Sr3Pd4Sn2As2 (P-3m1); DFT (r2SCAN); Drude plasma frequency 3.87 eV; Fermi velocity vF (rms) 7.30 ×10⁵ m/s; ρ0 × λ 24.4 ×10⁻¹⁶ Ω m²; ωp,min 0.39 eV; maximum plasma energy ħω_p 4.73 eV; ρ × λ (best axis) 16.3 ×10⁻¹⁶ Ω m²
C13H17N5OS2Zn (P-1); r2SCAN+rVV10; formation energy -0.1 eV per atom
ZrPd2P2 (P-3m1); DFT (r2SCAN); Zr 4d contribution to N(EF) in states per eV per Zr atom 0.60; Pd 4d contribution to N(EF) in states per eV per Pd atom 0.59; P 3p contribution to N(EF) in states per eV per P atom 0.59
Ca2Cr2O7 (P-1); r2SCAN+U; electron DOS effective mass 5.6 m_0; Nc at 300 K 3.3e+20 cm⁻³; energy of the next same-spin conduction band above the lowest conduction band 0.11 eV; energy distance to the bottom of the conduction band of opposite spin 0.94 eV; hole effective mass mh* 4.4 m_0; hole DOS effective mass 2.9 m_0